Calculated properties

1. thermal ALD of TiAl on Al-terminated γ-TiAl(110) from Ti(N(CH3)2)2Cl2, then Al(CH3)3, doses: 10 Pa for 2 s then 100 Pa for 10 s, with 5 s purges: a mean-field microkinetic model on r²SCAN+rVV10//rev-vdW-DF2 (worse than guessing on published processes) (remark: this model missed its lab check; growth from the precursor alone may be false; the model has no sink for the precursor's carbon, so any that stays limits growth; saturation is unsure, as dense layers rebuild the surface; the slab's lower magnetic state isn't used; no growth of TiAl, with solid TiC favoured; that may be false, as this functional puts deposition too far uphill) net Al loading per cycle at T = 200 °C 0.039 atoms/nm², net Ti loading per cycle at T = 200 °C 0.015 atoms/nm²
2. aqueous half-reaction [GeCl(OH)3] + 2 e⁻ ⇌ [GeOCl(OH)]²⁻ + H2O: ωB97M-V/SMD//B3LYP-D4 with 12 explicit outer waters plus a DLPNO-CCSD(T) correction found without them (remark: the method's mean absolute error on like measurements is 0.08 V) standard reduction potential vs. SHE -0.74 V